With DFT-r2SCAN, we obtain for the point defect Zr<sub>Hf</sub> in hexagonal Hf<sub>2</sub>Ta<sub>2</sub>AlC<sub>3</sub> in #194 (25% Zr) a D(E) averaged from about 0.4 eV below to about 0.4 eV above E<sub>F</sub> of 0.241 states/eV per atom. With DFT-PBEsol, we obtain for the neutral point defect V<sub>Sn</sub> (site 1 of 3) in tetragonal Sr<sub>2</sub>Cu<sub>3</sub>ZnSn<sub>4</sub> in #115 (30-atom cell) a D(E) averaged from about 0.4 eV below to about 0.4 eV above E<sub>F</sub> of 0.373 states/eV per atom. Calculations on In substituting for Au in YbAu4 in C2/m (1 in 24) with DFT-PBEsol (remark: doubtful: two programs disagree under PBEsol) yield a D(E) averaged from about 0.4 eV below to about 0.4 eV above E<sub>F</sub> of 3.163 states/eV per atom. Calculations on BaCuO2 in P3121 with vdW-DF-cx yield a D(E) averaged from about 0.4 eV below to about 0.4 eV above E<sub>F</sub> of 0.566 states/eV per atom. Calculations on the neutral point defect Zr<sub>i</sub> in tetragonal Zr<sub>2</sub>AuZn in #139 (32-atom cell) with DFT-r2SCAN yield a D(E) averaged from about 0.4 eV below to about 0.4 eV above E<sub>F</sub> of 0.815 states/eV per atom. Calculations on a neutral Ga-on-Bi antisite in BiGaSnTe in R3m (28-atom cell) with r²SCAN+rVV10 yield a D(E) averaged from about 0.4 eV below to about 0.4 eV above E<sub>F</sub> of 0.104 states/eV per atom. With r²SCAN+D3(BJ), we obtain for triclinic AuSb<sub>2</sub>F<sub>12</sub> in #2 (remark: doubtful: a missing or small moment may come from starting with too little spin, or none) a D(E) averaged from about 0.4 eV below to about 0.4 eV above E<sub>F</sub> of 0.181 states/eV per atom. With DFT-PBEsol, we obtain for Hf substituting for Nb in SrNbIr in P4/nmm (1 in 8) a D(E) averaged from about 0.4 eV below to about 0.4 eV above E<sub>F</sub> of 0.817 states/eV per atom. With DFT (LDA), we obtain for the point defect Bi<sub>Ti</sub> (11-fold site) in omega-phase Ti (1 in 36) a D(E) averaged from about 0.4 eV below to about 0.4 eV above E<sub>F</sub> of 1.257 states/eV per atom. With DFT-r2SCAN, we obtain for trigonal Sn<sub>4</sub>Ge<sub>11</sub>Si in #156 a D(E) averaged from about 0.4 eV below to about 0.4 eV above E<sub>F</sub> of 0.128 states/eV per atom. With DFT-HSE06, we obtain for a neutral C interstitial in Zr4Ag in I4/mmm (25-atom cell) a D(E) averaged from about 0.4 eV below to about 0.4 eV above E<sub>F</sub> of 0.754 states/eV per atom. Calculations on TaMo3Ir8Co4 in Cm with BLYP yield a D(E) averaged from about 0.4 eV below to about 0.4 eV above E<sub>F</sub> of 0.761 states/eV per atom. With DFT-PBEsol, we obtain for the neutral point defect In<sub>i</sub> in tetragonal Pt<sub>8</sub>In<sub>2</sub>P in #123 (33-atom cell) a D(E) averaged from about 0.4 eV below to about 0.4 eV above E<sub>F</sub> of 0.338 states/eV per atom. With DFT (LDA), we obtain for monoclinic Mg<sub>5</sub>ZnIn<sub>2</sub> in #12 a D(E) averaged from about 0.4 eV below to about 0.4 eV above E<sub>F</sub> of 0.375 states/eV per atom. Calculations on S substituting for N (site 1 of 4) in InAl2N2As in Cm (1 in 12) with DFT-HSE06 yield a D(E) averaged from about 0.4 eV below to about 0.4 eV above E<sub>F</sub> of 0.066 states/eV per atom. With DFT-HSE06, we obtain for Sr4YSe5 in I4/m a D(E) averaged from about 0.4 eV below to about 0.4 eV above E<sub>F</sub> of 0.240 states/eV per atom. With HSEsol, we obtain for monoclinic Mg<sub>4</sub>Pd<sub>2</sub>Sn<sub>5</sub> in #10 a D(E) averaged from about 0.4 eV below to about 0.4 eV above E<sub>F</sub> of 0.325 states/eV per atom. Calculations on Sc2ZrAl6 in P6/mmm with HISS yield a D(E) averaged from about 0.4 eV below to about 0.4 eV above E<sub>F</sub> of 0.283 states/eV per atom. With DFT-r2SCAN, we obtain for monoclinic Ca<sub>3</sub>Sc<sub>2</sub>HfAs<sub>6</sub> in #12 a D(E) averaged from about 0.4 eV below to about 0.4 eV above E<sub>F</sub> of 0.399 states/eV per atom. With DFT-HSE06, we obtain for Mn substituting for Mo in V2MoCr in Fm-3m (1 in 8) a D(E) averaged from about 0.4 eV below to about 0.4 eV above E<sub>F</sub> of 0.687 states/eV per atom. With DFT-HSE06, we obtain for monoclinic Mn<sub>2</sub>Co<sub>5</sub> in #12 a D(E) averaged from about 0.4 eV below to about 0.4 eV above E<sub>F</sub> of 0.387 states/eV per atom, a spin polarization near E<sub>F</sub> of -35.35 % and a largest local spin magnetic moment μ<sub>spin</sub> of 3.319 μ_B. With PBEsol+SOC, we obtain for AlB2-type ZrB<sub>2</sub> in #191 a D(E) averaged from about 0.4 eV below to about 0.4 eV above E<sub>F</sub> of 0.102 states/eV per atom. With DFT-r2SCAN, we obtain for the point defect P<sub>C</sub> (site 2 of 4) in triclinic Hf<sub>5</sub>Ti<sub>2</sub>C<sub>7</sub> in #2 (1 in 14) a D(E) averaged from about 0.4 eV below to about 0.4 eV above E<sub>F</sub> of 0.147 states/eV per atom. With HLE17, we obtain for MnFe2Si in Fm-3m a D(E) averaged from about 0.4 eV below to about 0.4 eV above E<sub>F</sub> of 1.037 states/eV per atom, a spin polarization near E<sub>F</sub> of -55.02 % and a largest local spin magnetic moment μ<sub>spin</sub> of 2.971 μ_B.